DFT results

When Ti2WO7 (C2/m) is calculated with DFT (r2SCAN), the shear modulus μ is 71 GPa and the tensile modulus is 184 GPa.

When BaLaS2 (R-3m) is calculated with DFT (r2SCAN), the shear modulus μ is 35 GPa and the tensile modulus is 88 GPa.

When SrCaBN2Cl (P2_1/m) is calculated with DFT (r2SCAN), the shear modulus μ is 21 GPa and the tensile modulus is 55 GPa.

We ran DFT (r2SCAN) on Zr4Rh2B11 (R-3m) and found that its shear modulus μ is 159 GPa and its tensile modulus is 394 GPa.

When LiAlO2 (Fd-3m) is calculated with DFT (r2SCAN), the shear modulus μ is 132 GPa and the tensile modulus is 314 GPa.

We ran DFT (r2SCAN) on Ta4ReAu2 (I4/mmm) and found that its shear modulus μ is 85.2 GPa and its tensile modulus is 228 GPa.

We ran r2SCAN+rVV10 on Ca3LaCu3O6Cl2 (I4mm) and found that its shear modulus μ is 50 GPa and its tensile modulus is 129 GPa.

We ran DFT (r2SCAN) on Pd2AlTe (P4/nmm) and found that its shear modulus μ is 19 GPa and its tensile modulus is 49 GPa.

We ran r2SCAN+rVV10 on In2Se3 (R3m) and found that its shear modulus μ is 16 GPa and its tensile modulus is 41 GPa.

We ran DFT (r2SCAN) on Rh4Pd4Zn6Te (P4mm) and found that its shear modulus μ is 55 GPa and its tensile modulus is 148 GPa.

When Th3N4 (R-3m) is calculated with DFT (r2SCAN), the shear modulus μ is 52 GPa and the tensile modulus is 140 GPa.

We ran DFT (r2SCAN) on LiAu7 (I4/mmm) and found that its shear modulus μ is 28 GPa and its tensile modulus is 78 GPa.

We ran r2SCAN+rVV10 on In4Se3S3 (I41md) and found that its shear modulus μ is 17 GPa and its tensile modulus is 46 GPa.

When YIn3S6 (P2_1/m) is calculated with DFT (r2SCAN), the shear modulus μ is 31 GPa and the tensile modulus is 81 GPa.

We ran DFT (r2SCAN) on Rh4HgZnTe2 (P4mm) and found that its shear modulus μ is 22 GPa and its tensile modulus is 56 GPa.

We ran DFT (r2SCAN) on La3In2Al3O12 (Ia-3d) and found that its shear modulus μ is 72 GPa and its tensile modulus is 188 GPa.